free pair of neutral sodium and phosphorus atoms, lowest electronic state found, relative to the separate atoms by scalar-relativistic MP2 (remark: not checked against measurements) => interaction potential at an internuclear distance of 1.4 Å 10.45 eV, interaction potential at an internuclear distance of 1.5 Å 7.773 eV, interaction potential at an internuclear distance of 1.6 Å 5.819 eV, interaction potential at an internuclear distance of 1.8 Å 2.579 eV, interaction potential at an internuclear distance of 2 Å 0.734 eV, interaction potential at an internuclear distance of 2.2 Å -0.396 eV
free pair of neutral copper and technetium atoms, lowest electronic state found, relative to the separate atoms by scalar-relativistic MP2 (remark: not checked against measurements) => interaction potential at an internuclear distance of 0.3 Å 7976.0 eV, interaction potential at an internuclear distance of 0.35 Å 5363.9 eV, interaction potential at an internuclear distance of 0.4 Å 3716.1 eV, interaction potential at an internuclear distance of 0.45 Å 2651.5 eV, interaction potential at an internuclear distance of 0.5 Å 1949.9 eV, interaction potential at an internuclear distance of 0.6 Å 1038.8 eV
an isolated pair of neutral V and Cs atoms, lowest electronic state found, relative to the separate atoms by scalar-relativistic PBE0 (remark: not checked against measurements) => interaction potential at an internuclear distance of 1.3 Å 53.50 eV, interaction potential at an internuclear distance of 1.4 Å 36.13 eV, interaction potential at an internuclear distance of 1.5 Å 24.50 eV, interaction potential at an internuclear distance of 1.6 Å 16.59 eV, interaction potential at an internuclear distance of 1.8 Å 7.483 eV, interaction potential at an internuclear distance of 2 Å 3.297 eV
free pair of neutral hydrogen and oxygen atoms, lowest electronic state found, relative to the separate atoms by scalar-relativistic MP2 (remark: not checked against measurements) => interaction potential at an internuclear distance of 0.6 Å 4.704 eV, interaction potential at an internuclear distance of 0.7 Å -0.936 eV, interaction potential at an internuclear distance of 0.8 Å -3.469 eV
free pair of neutral manganese and antimony atoms, lowest electronic state found, relative to the separate atoms by scalar-relativistic r2SCAN (remark: not checked against measurements) => interaction potential at an internuclear distance of 1.3 Å 46.12 eV, interaction potential at an internuclear distance of 1.4 Å 29.83 eV, interaction potential at an internuclear distance of 1.5 Å 19.31 eV, interaction potential at an internuclear distance of 1.6 Å 12.40 eV, interaction potential at an internuclear distance of 1.8 Å 4.233 eV, interaction potential at an internuclear distance of 2 Å 0.529 eV
free pair of neutral silver and osmium atoms, lowest electronic state found, relative to the separate atoms by scalar-relativistic Hartree-Fock (remark: not checked against measurements) => interaction potential at an internuclear distance of 0.9 Å 426.3 eV, interaction potential at an internuclear distance of 1 Å 261.7 eV
free pair of neutral aluminum and tin atoms, lowest electronic state found, relative to the separate atoms by scalar-relativistic LDA (remark: not checked against measurements; the basis may hold a barely bound electron too tightly) => interaction potential at an internuclear distance of 0.4 Å 2304.0 eV
an isolated pair of neutral B and Cs atoms, lowest electronic state found, relative to the separate atoms by scalar-relativistic LDA (remark: not checked against measurements) => interaction potential at an internuclear distance of 1.2 Å 28.63 eV, interaction potential at an internuclear distance of 1.3 Å 18.77 eV, interaction potential at an internuclear distance of 1.4 Å 12.25 eV, interaction potential at an internuclear distance of 1.5 Å 7.941 eV, interaction potential at an internuclear distance of 1.6 Å 5.050 eV, interaction potential at an internuclear distance of 1.8 Å 1.668 eV
free pair of neutral sodium and iodine atoms, lowest electronic state found, relative to the separate atoms by scalar-relativistic Hartree-Fock (remark: not checked against measurements) => interaction potential at an internuclear distance of 1.8 Å 4.563 eV, interaction potential at an internuclear distance of 2 Å 0.898 eV, interaction potential at an internuclear distance of 2.2 Å -1.044 eV
an isolated pair of neutral Mn and W atoms, lowest electronic state found, relative to the separate atoms by scalar-relativistic MP2 (remark: not checked against measurements) => interaction potential at an internuclear distance of 0.4 Å 4574.5 eV, interaction potential at an internuclear distance of 0.45 Å 3177.9 eV, interaction potential at an internuclear distance of 0.5 Å 2269.8 eV, interaction potential at an internuclear distance of 0.6 Å 1222.2 eV, interaction potential at an internuclear distance of 0.7 Å 668.4 eV, interaction potential at an internuclear distance of 0.8 Å 367.9 eV
free pair of neutral chromium and bismuth atoms, lowest electronic state found, relative to the separate atoms by scalar-relativistic PBE0 (remark: not checked against measurements; lacks spin-orbit coupling, which matters here) => interaction potential at an internuclear distance of 1.1 Å 133.6 eV, interaction potential at an internuclear distance of 1.2 Å 89.71 eV, interaction potential at an internuclear distance of 1.3 Å 59.51 eV, interaction potential at an internuclear distance of 1.4 Å 39.80 eV, interaction potential at an internuclear distance of 1.5 Å 26.36 eV, interaction potential at an internuclear distance of 1.6 Å 17.34 eV
an isolated pair of neutral He and Na atoms, lowest electronic state found, relative to the separate atoms by scalar-relativistic r2SCAN (remark: not checked against measurements) => interaction potential at an internuclear distance of 1.2 Å 4.384 eV, interaction potential at an internuclear distance of 1.3 Å 2.891 eV, interaction potential at an internuclear distance of 1.4 Å 1.938 eV, interaction potential at an internuclear distance of 1.5 Å 1.329 eV, interaction potential at an internuclear distance of 1.6 Å 0.938 eV, interaction potential at an internuclear distance of 1.8 Å 0.518 eV
free pair of neutral arsenic and rhenium atoms, lowest electronic state found, relative to the separate atoms by scalar-relativistic PBE0 (remark: not checked against measurements) => interaction potential at an internuclear distance of 0.35 Å 8501.4 eV, interaction potential at an internuclear distance of 0.4 Å 5788.2 eV, interaction potential at an internuclear distance of 0.45 Å 4076.2 eV, interaction potential at an internuclear distance of 0.5 Å 2927.8 eV, interaction potential at an internuclear distance of 0.6 Å 1531.7 eV, interaction potential at an internuclear distance of 0.7 Å 844.1 eV
an isolated pair of neutral As and Sr atoms, lowest electronic state found, relative to the separate atoms by scalar-relativistic r2SCAN (remark: not checked against measurements) => interaction potential at an internuclear distance of 1.3 Å 47.73 eV, interaction potential at an internuclear distance of 1.4 Å 32.00 eV, interaction potential at an internuclear distance of 1.5 Å 21.52 eV, interaction potential at an internuclear distance of 1.6 Å 14.50 eV, interaction potential at an internuclear distance of 1.8 Å 6.081 eV, interaction potential at an internuclear distance of 2 Å 1.869 eV
free pair of neutral helium and arsenic atoms, lowest electronic state found, relative to the separate atoms by scalar-relativistic r2SCAN (remark: not checked against measurements) => interaction potential at an internuclear distance of 0.3 Å 553.9 eV, interaction potential at an internuclear distance of 0.35 Å 384.5 eV, interaction potential at an internuclear distance of 0.4 Å 279.1 eV, interaction potential at an internuclear distance of 0.45 Å 209.1 eV, interaction potential at an internuclear distance of 0.5 Å 159.5 eV, interaction potential at an internuclear distance of 0.6 Å 94.67 eV
free pair of neutral strontium and iodine atoms, lowest electronic state found, relative to the separate atoms by scalar-relativistic CCSD(T) (remark: not checked against measurements) => interaction potential at an internuclear distance of 1.5 Å 46.26 eV, interaction potential at an internuclear distance of 1.6 Å 33.00 eV, interaction potential at an internuclear distance of 1.8 Å 16.24 eV, interaction potential at an internuclear distance of 2 Å 6.883 eV, interaction potential at an internuclear distance of 2.2 Å 1.759 eV, interaction potential at an internuclear distance of 2.4 Å -0.958 eV